Computed values

Task: estimate the r2SCAN+U+rVV10 result for Cs2KMn3Cl9 in #160.
Answer: splitting between the top valence band and the next same-spin band 0.00 eV

Q: What does DFT-r2SCAN give for Ra2EuNbO6 in #225?
A: The splitting between the top valence band and the next same-spin band is 0.00 eV.

Task: estimate the r2SCAN+rVV10 result for C28H26CuN4O10 in #2.
Answer: splitting between the top valence band and the next same-spin band 0.92 eV and magnitude of the VBM offset between spin channels 0.13 eV

Q: What does r2SCAN+U give for NiPdTeO6 in #102?
A: The splitting between the top valence band and the next same-spin band is 0.00 eV.

Task: estimate the r2SCAN+U result for NaMnPdO4 in #74.
Answer: splitting between the top valence band and the next same-spin band 0.90 eV

Q: What does r2SCAN+U+rVV10 give for NaCa2CrCl8 in #10?
A: The splitting between the top valence band and the next same-spin band is 0.00 eV.

Q: What does DFT-r2SCAN give for Sr2PuO5 in C2/c?
A: The splitting between the top valence band and the next same-spin band is 0.08 eV.

Q: What does r2SCAN+U give for MgCrSi2O6 in #15?
A: The splitting between the top valence band and the next same-spin band is 0.00 eV.